Simulation summary

With DFT-PBEsol, we obtain for monoclinic ZrMoSn2S8 (C2/m, monoclinic) a θ_D^el of 268.4 K.
Calculations on tetragonal W4RhAl5 (P4/m, tetragonal) with DFT (LDA) yield an average DOS within approximately ±0.2 eV of the Fermi level of 0.597 states/eV per atom.
Calculations on rhombohedral CuHfO3 (R3c, rhombohedral) with r2SCAN+rVV10 yield a heat of formation of -2.47 eV/atom.
Calculations on tetragonal Cd2SiS4 (I-42m, tetragonal) ([100] axis strained uniaxially by +1%) with DFT (r2SCAN) yield a unit cell dimension c of 9.640 angstrom, a D_calc of 3.639 g/cm^3, an average nearest-neighbor distance ⟨d_NN⟩ of 2.249 angstrom, a shortest Si–neighbor distance in the first coordination shell of 2.130 angstrom, a longest Si–neighbour distance in the first coordination sphere of 2.130 angstrom and a mean lateral strain ε_lat of -0.350 %.